Simulation summary

Formula  Symmetry  Theory  Remark  Result
V6SnGe  Pm-3  DFT (r2SCAN)  -  ν (Hill average) 0.469; longitudinal sound speed in the polycrystalline material 5.224 km/s; transverse acoustic velocity v$_T$ in polycrystalline form 1.259 km/s; Debye temperature derived from elastic moduli 176.9 K
LaAu$_4$Ag  F$\bar{4}$3m, no. 216  DFT-PBEsol  -  ν (Hill average) 0.383; longitudinal sound speed in the polycrystalline material 3.435 km/s; transverse acoustic velocity v$_T$ in polycrystalline form 1.494 km/s; Debye temperature derived from elastic moduli 185.7 K
Sr$_2$LuFeO$_6$  Fm$\bar{3}$m, no. 225  DFT-PBEsol  -  ν (Hill average) 0.294; longitudinal sound speed in the polycrystalline material 6.250 km/s; transverse acoustic velocity v$_T$ in polycrystalline form 3.374 km/s; Debye temperature derived from elastic moduli 482.6 K
SrPdBr$_6$  R$\bar{3}$, no. 148  hybrid DFT (HSE06)  doubtful: two programs disagree under PBEsol  ν (Hill average) 0.316; longitudinal sound speed in the polycrystalline material 2.618 km/s
RbIF  I4/mmm, no. 139  DFT-PBEsol  doubtful: two programs disagree under PBEsol  ν (Hill average) 0.367
VRuCoNi  Pmmm, no. 47  DFT (r2SCAN)  doubtful  ν (Hill average) 0.270; longitudinal sound speed in the polycrystalline material 6.384 km/s; transverse acoustic velocity v$_T$ in polycrystalline form 3.583 km/s; Debye temperature derived from elastic moduli 519.7 K
ZrMnRhGe  F$\bar{4}$3m, no. 216  DFT-PBEsol  -  ν (Hill average) 0.324; longitudinal sound speed in the polycrystalline material 5.797 km/s; transverse acoustic velocity v$_T$ in polycrystalline form 2.955 km/s; Debye temperature derived from elastic moduli 405.7 K
WRe$_4$Al  F$\bar{4}$3m, no. 216  DFT-PBEsol  -  ν (Hill average) 0.407; longitudinal sound speed in the polycrystalline material 4.696 km/s; transverse acoustic velocity v$_T$ in polycrystalline form 1.863 km/s; Debye temperature derived from elastic moduli 251.5 K
Sr2AuSb  Fm-3m  DFT-PBEsol  -  ν (Hill average) 0.252; longitudinal sound speed in the polycrystalline material 3.321 km/s; transverse acoustic velocity v$_T$ in polycrystalline form 1.911 km/s; Debye temperature derived from elastic moduli 205.2 K
Cs2WI6  Fm-3m  DFT-PBEsol  -  ν (Hill average) 0.279; longitudinal sound speed in the polycrystalline material 1.948 km/s; transverse acoustic velocity v$_T$ in polycrystalline form 1.078 km/s; Debye temperature derived from elastic moduli 105.1 K
Rb2TaBr6  Fm-3m  DFT-PBEsol  -  ν (Hill average) 0.273; longitudinal sound speed in the polycrystalline material 2.196 km/s; transverse acoustic velocity v$_T$ in polycrystalline form 1.227 km/s; Debye temperature derived from elastic moduli 128.5 K
NbGe2O6  P-31m  DFT (r2SCAN)  -  ν (Hill average) 0.282; longitudinal sound speed in the polycrystalline material 8.300 km/s; transverse acoustic velocity v$_T$ in polycrystalline form 4.573 km/s; Debye temperature derived from elastic moduli 700.2 K